Simulation summary

Within optB88-vdW, CaC2-type strontium carbide is found to have a stiffness matrix element C11 of 89.76 GPa, a stiffness matrix element C12 of 29.80 GPa, a stiffness matrix element C13 of 14.42 GPa, a stiffness matrix element C33 of 196.5 GPa and a stiffness matrix element C44 of -0.40 GPa.
Within PBEsol, W [Fm-3m] (remark: doubtful: the cell is unstable against strain in DFT) is found to have a stiffness matrix element C11 of 92.48 GPa, a stiffness matrix element C12 of 408.4 GPa and a stiffness matrix element C44 of -123.9 GPa.
MgBi2 [P6/mmm] (lattice fixed to that of AgBi2) was studied in SevenNet-l3i5 (machine-learned potential), where its stiffness matrix element C11 equals 32.69 GPa, its stiffness matrix element C12 equals 91.38 GPa, its stiffness matrix element C13 equals 27.96 GPa, its stiffness matrix element C33 equals 82.92 GPa and its stiffness matrix element C44 equals -5.48 GPa.
Ag5FBr4 [I4/mmm] was studied in GFN1-xTB (tight binding), where its stiffness matrix element C11 equals 66.83 GPa, its stiffness matrix element C12 equals 46.03 GPa, its stiffness matrix element C13 equals 38.08 GPa, its stiffness matrix element C33 equals 74.63 GPa and its stiffness matrix element C44 equals -8.95 GPa.